We ran CCSD(T)//ωB97X-D3(BJ) on the gas-phase ion-pair formation e⁻ + GaMe2F → GaMeF⁺ + CH3⁻ + e⁻ (remark: not checked against measurements) and found that its thermodynamic threshold energy at 0 K is 10.50 eV.
When dissociative electron attachment to gas-phase Ge(GeH₃)Cl₃ yielding Ge(GeH₃)Cl₂⁻ + Cl is calculated with r²SCAN-D4//ωB97X-D3(BJ) (remark: not checked against measurements), the thermodynamic threshold energy at 0 K is 0.79 eV.
When the gas-phase dissociative electron attachment e⁻ + TiCl2(NMe2) → TiCl2 + NMe2⁻ is calculated with PBE0-D3(BJ)//ωB97X-D3(BJ) (remark: not checked against measurements), the thermodynamic threshold energy at 0 K is 2.99 eV.
We ran B2GP-PLYP-D3(BJ)//ωB97X-D3(BJ) on the gas-phase dissociative electron attachment e⁻ + GeF(dmamp) → Ge(dmamp) + F⁻ (dmamp: 1-dimethylamino-2-methyl-2-propoxo) (remark: not checked against measurements) and found that its thermodynamic threshold energy at 0 K is 2.37 eV.
We ran ωB97M-V//ωB97X-D3(BJ) on the gas-phase dissociative ionization e⁻ + Ru(allyl)Br(CO)3 → Ru(allyl)(CO)3⁺ + Br + 2 e⁻ (remark: not checked against measurements) and found that its thermodynamic threshold energy at 0 K is 9.60 eV.
We ran CCSD(T)//ωB97X-D3(BJ) on the ionizing electron–RuF₂(CO)₂ collision in the gas phase that yields the RuF₂(CO) cation, a neutral CO fragment and 2 free electrons (remark: not checked against measurements; a ground state's spin is unsure) and found that its thermodynamic threshold energy at 0 K is 10.68 eV.
We ran r²SCAN-D4//ωB97X-D3(BJ) on the gas-phase dissociative electron attachment e⁻ + n-C3F7I → CF2ICF2 + CF3⁻ (parent molecule: heptafluoro-1-iodopropane) (remark: not checked against measurements) and found that its thermodynamic threshold energy at 0 K is 1.95 eV.
We ran r²SCAN-D4//ωB97X-D3(BJ) on the loss of I⁻ from AlFI on gas-phase electron attachment to leave neutral AlF (remark: not checked against measurements) and found that its thermodynamic threshold energy at 0 K is -1.20 eV.